DFT results

pair of neutral O and Cd atoms in vacuum, lowest electronic state found, relative to the separate atoms
functional: scalar-relativistic CCSD(T)
remark: not checked against measurements
pair potential V(r) at r = 1.1 Å: 33.81 eV
pair potential V(r) at r = 1.2 Å: 20.18 eV
pair potential V(r) at r = 1.3 Å: 11.54 eV
pair potential V(r) at r = 1.4 Å: 6.119 eV
pair potential V(r) at r = 1.5 Å: 2.796 eV
pair potential V(r) at r = 1.6 Å: 0.846 eV

pair of neutral H and Li atoms in vacuum, lowest electronic state found, relative to the separate atoms
functional: scalar-relativistic ωB97M-V
remark: not checked against measurements
pair potential V(r) at r = 0.25 Å: 64.81 eV
pair potential V(r) at r = 0.3 Å: 47.64 eV
pair potential V(r) at r = 0.35 Å: 36.59 eV
pair potential V(r) at r = 0.4 Å: 28.83 eV
pair potential V(r) at r = 0.45 Å: 23.56 eV
pair potential V(r) at r = 0.5 Å: 18.33 eV

an isolated pair of neutral Rb and W atoms, lowest electronic state found, relative to the separate atoms
functional: scalar-relativistic CCSD(T)
remark: not checked against measurements; lacks spin-orbit coupling, which matters here; less sure, as one determinant describes the pair poorly
pair potential V(r) at r = 2.4 Å: 0.305 eV
pair potential V(r) at r = 2.6 Å: -0.437 eV
pair potential V(r) at r = 2.8 Å: -0.876 eV

pair of neutral Sr and Xe atoms in vacuum, lowest electronic state found, relative to the separate atoms
functional: scalar-relativistic r²SCAN
remark: not checked against measurements
pair potential V(r) at r = 2.4 Å: 3.273 eV
pair potential V(r) at r = 2.6 Å: 1.813 eV
pair potential V(r) at r = 2.8 Å: 1.036 eV
pair potential V(r) at r = 3 Å: 0.619 eV
pair potential V(r) at r = 3.25 Å: 0.347 eV
pair potential V(r) at r = 3.5 Å: 0.206 eV

pair of neutral Sr and Ru atoms in vacuum, lowest electronic state found, relative to the separate atoms
functional: scalar-relativistic Hartree-Fock
remark: not checked against measurements
pair potential V(r) at r = 0.3 Å: 10135.6 eV
pair potential V(r) at r = 0.35 Å: 6845.4 eV
pair potential V(r) at r = 0.45 Å: 3438.0 eV
pair potential V(r) at r = 0.5 Å: 2461.8 eV
pair potential V(r) at r = 0.6 Å: 1373.6 eV
pair potential V(r) at r = 0.7 Å: 828.0 eV

an isolated pair of neutral B and Ar atoms, lowest electronic state found, relative to the separate atoms
functional: scalar-relativistic CCSD(T)
remark: not checked against measurements
pair potential V(r) at r = 0.7 Å: 115.2 eV
pair potential V(r) at r = 0.8 Å: 74.00 eV
pair potential V(r) at r = 0.9 Å: 46.68 eV
pair potential V(r) at r = 1 Å: 29.40 eV
pair potential V(r) at r = 1.1 Å: 18.71 eV
pair potential V(r) at r = 1.2 Å: 12.15 eV

an isolated pair of neutral Mg and Al atoms, lowest electronic state found, relative to the separate atoms
functional: scalar-relativistic ωB97M-V
remark: not checked against measurements
pair potential V(r) at r = 0.1 Å: 11600.4 eV
pair potential V(r) at r = 0.125 Å: 8148.0 eV
pair potential V(r) at r = 0.15 Å: 6021.5 eV
pair potential V(r) at r = 0.2 Å: 3581.2 eV
pair potential V(r) at r = 0.25 Å: 2264.5 eV
pair potential V(r) at r = 0.3 Å: 1500.9 eV

an isolated pair of neutral Sr and Os atoms, lowest electronic state found, relative to the separate atoms
functional: scalar-relativistic MP2
remark: not checked against measurements; lacks spin-orbit coupling, which matters here; far from CCSD(T), as second order isn't enough
pair potential V(r) at r = 1.5 Å: 18.15 eV
pair potential V(r) at r = 1.6 Å: 9.895 eV
pair potential V(r) at r = 1.8 Å: 2.081 eV

pair of neutral H and I atoms in vacuum, lowest electronic state found, relative to the separate atoms
functional: scalar-relativistic PBE0
remark: not checked against measurements
pair potential V(r) at r = 0.6 Å: 75.16 eV
pair potential V(r) at r = 0.7 Å: 45.55 eV
pair potential V(r) at r = 0.8 Å: 27.11 eV
pair potential V(r) at r = 0.9 Å: 15.30 eV
pair potential V(r) at r = 1 Å: 7.743 eV
pair potential V(r) at r = 1.1 Å: 2.962 eV

pair of neutral P and Kr atoms in vacuum, lowest electronic state found, relative to the separate atoms
functional: scalar-relativistic r²SCAN
remark: not checked against measurements
pair potential V(r) at r = 0.5 Å: 1105.3 eV
pair potential V(r) at r = 0.6 Å: 621.2 eV
pair potential V(r) at r = 0.7 Å: 375.3 eV
pair potential V(r) at r = 0.8 Å: 243.5 eV
pair potential V(r) at r = 0.9 Å: 165.4 eV
pair potential V(r) at r = 1 Å: 113.3 eV

an isolated pair of neutral Sc and Ni atoms, lowest electronic state found, relative to the separate atoms
functional: scalar-relativistic r²SCAN
remark: not checked against measurements
pair potential V(r) at r = 1.1 Å: 34.20 eV
pair potential V(r) at r = 1.2 Å: 18.79 eV
pair potential V(r) at r = 1.3 Å: 9.542 eV
pair potential V(r) at r = 1.4 Å: 4.068 eV
pair potential V(r) at r = 1.5 Å: 0.866 eV
pair potential V(r) at r = 1.6 Å: -0.961 eV

pair of neutral Sc and Br atoms in vacuum, lowest electronic state found, relative to the separate atoms
functional: scalar-relativistic PBE0
remark: not checked against measurements
pair potential V(r) at r = 0.25 Å: 7967.2 eV
pair potential V(r) at r = 0.3 Å: 5197.3 eV
pair potential V(r) at r = 0.35 Å: 3595.7 eV
pair potential V(r) at r = 0.4 Å: 2557.3 eV
pair potential V(r) at r = 0.45 Å: 1793.3 eV
pair potential V(r) at r = 0.5 Å: 1291.7 eV

pair of neutral Ar and Sn atoms in vacuum, lowest electronic state found, relative to the separate atoms
functional: scalar-relativistic MP2
remark: not checked against measurements
pair potential V(r) at r = 0.6 Å: 962.2 eV
pair potential V(r) at r = 0.7 Å: 569.8 eV
pair potential V(r) at r = 0.8 Å: 349.0 eV
pair potential V(r) at r = 0.9 Å: 224.7 eV
pair potential V(r) at r = 1 Å: 150.7 eV
pair potential V(r) at r = 1.1 Å: 103.5 eV

pair of neutral Ni and Br atoms in vacuum, lowest electronic state found, relative to the separate atoms
functional: scalar-relativistic LDA
remark: not checked against measurements
pair potential V(r) at r = 2 Å: -4.258 eV

pair of neutral Rh and Sb atoms in vacuum, lowest electronic state found, relative to the separate atoms
functional: scalar-relativistic r²SCAN
remark: not checked against measurements
pair potential V(r) at r = 0.8 Å: 636.1 eV
pair potential V(r) at r = 0.9 Å: 399.5 eV
pair potential V(r) at r = 1 Å: 257.4 eV
pair potential V(r) at r = 1.1 Å: 167.6 eV
pair potential V(r) at r = 1.2 Å: 108.1 eV
pair potential V(r) at r = 1.3 Å: 69.14 eV

an isolated pair of neutral Be and Tl atoms, lowest electronic state found, relative to the separate atoms
functional: scalar-relativistic LDA
remark: not checked against measurements; lacks spin-orbit coupling, which matters here
pair potential V(r) at r = 2.2 Å: -0.840 eV
pair potential V(r) at r = 2.4 Å: -1.046 eV

pair of neutral F and Pb atoms in vacuum, lowest electronic state found, relative to the separate atoms
functional: scalar-relativistic LDA
remark: not checked against measurements
pair potential V(r) at r = 0.6 Å: 639.1 eV
pair potential V(r) at r = 0.7 Å: 372.0 eV
pair potential V(r) at r = 0.8 Å: 224.9 eV

pair of neutral Nb and La atoms in vacuum, lowest electronic state found, relative to the separate atoms
functional: scalar-relativistic CCSD(T)
remark: not checked against measurements
pair potential V(r) at r = 0.35 Å: 8718.3 eV
pair potential V(r) at r = 0.4 Å: 5998.6 eV
pair potential V(r) at r = 0.45 Å: 4316.6 eV
pair potential V(r) at r = 0.5 Å: 3198.2 eV
pair potential V(r) at r = 0.6 Å: 1822.9 eV
pair potential V(r) at r = 0.7 Å: 1053.1 eV

pair of neutral In and Au atoms in vacuum, lowest electronic state found, relative to the separate atoms
functional: scalar-relativistic PBE0
remark: not checked against measurements
pair potential V(r) at r = 0.4 Å: 8461.3 eV
pair potential V(r) at r = 0.45 Å: 5895.7 eV
pair potential V(r) at r = 0.5 Å: 4246.7 eV
pair potential V(r) at r = 0.6 Å: 2362.8 eV
pair potential V(r) at r = 0.7 Å: 1362.3 eV
pair potential V(r) at r = 0.8 Å: 806.7 eV

pair of neutral Mg and Si atoms in vacuum, lowest electronic state found, relative to the separate atoms
functional: scalar-relativistic ωB97M-V
remark: not checked against measurements
pair potential V(r) at r = 2.4 Å: -0.748 eV

pair of neutral Pd and Pt atoms in vacuum, lowest electronic state found, relative to the separate atoms
functional: scalar-relativistic PBE0
remark: not checked against measurements; lacks spin-orbit coupling, which matters here
pair potential V(r) at r = 1.1 Å: 165.2 eV
pair potential V(r) at r = 1.2 Å: 105.0 eV
pair potential V(r) at r = 1.3 Å: 66.54 eV
pair potential V(r) at r = 1.4 Å: 41.84 eV
pair potential V(r) at r = 1.5 Å: 25.73 eV
pair potential V(r) at r = 1.6 Å: 15.36 eV

pair of neutral Ru and Tl atoms in vacuum, lowest electronic state found, relative to the separate atoms
functional: scalar-relativistic MP2
remark: not checked against measurements
pair potential V(r) at r = 0.7 Å: 1285.1 eV
pair potential V(r) at r = 0.8 Å: 756.7 eV
pair potential V(r) at r = 0.9 Å: 458.7 eV
pair potential V(r) at r = 1 Å: 287.8 eV

an isolated pair of neutral Cr and Mo atoms, lowest electronic state found, relative to the separate atoms
functional: scalar-relativistic MP2
remark: not checked against measurements; less sure, as one determinant describes the pair poorly; far from CCSD(T), as second order isn't enough
pair potential V(r) at r = 1.2 Å: 24.31 eV
pair potential V(r) at r = 1.3 Å: 8.252 eV
pair potential V(r) at r = 1.4 Å: -2.063 eV
pair potential V(r) at r = 1.5 Å: -8.700 eV

pair of neutral K and Ru atoms in vacuum, lowest electronic state found, relative to the separate atoms
functional: scalar-relativistic MP2
remark: not checked against measurements
pair potential V(r) at r = 2.4 Å: -0.340 eV
pair potential V(r) at r = 2.6 Å: -0.731 eV